DFT results

SevenNet-l3i5 (machine-learned potential) predicts that sodium gold oxide (NaAu7O4) (C2/m) (remark: without LO-TO splitting) has a highest Γ-point phonon frequency of 554 cm⁻¹.